Calculated properties

a-InGaZnO<sub>4</sub> (cooling rate 3 K/ps), Zn atom (bonded to 4 O; 3.51 Å from the defect) at an O vacancy holding one H (charge -1; as H on metal; the missing O was bonded to 1 Ga and 3 Zn; nearest metals Zn at 2.0 Å, Ga at 2.0 Å, In at 2.1 Å, Zn at 2.8 Å and Ga at 2.9 Å) | HSE06 on r2SCAN geometries (remark: such values missed their lab check; a learned potential made the glass; metals trap two of the electrons, and in HSE06 such forms are almost never as stable as charge +1; the sign means little, as η is near 1) | nuclear quadrupole coupling constant C_Q of ⁶⁷Zn: 15.5 MHz